Computed values

At the DFT-PBE level, cubic Ru (Im-3m) (remark: doubtful: the cell is unstable against strain in DFT) shows a stiffness matrix element C11 of 50.01 GPa, a stiffness matrix element C12 of 399.0 GPa and a stiffness matrix element C44 of 175.0 GPa.